Within r2SCAN on HSE06 geometries, F_O–Cu_Zn in zinc(II) oxide (ZnO) (charge +1, spin 1/2, about Cs symmetry, nucleus: Zn with 4 O at 1.96 to 2.01 Å, 3.15 Å from the atom with the most spin, mean of 2 alike) (remark: the isotropic part lacks core polarization) is found to have a ⁶⁷Zn isotropic hyperfine interaction A_iso of -0.82 MHz and an axial component (A∥ − A_iso)/2 of the ⁶⁷Zn hyperfine tensor of 1.09 MHz.